Simulation summary

According to rev-vdW-DF2//r²SCAN+rVV10, the reaction AlCl3 → AlCl2* + Cl* on W (110), bare (1.13 nm² cell) (remark: not checked against measurements) has a ΔE_rxn (separated reactants → adsorbed products, surface annealed) of -2.81 eV.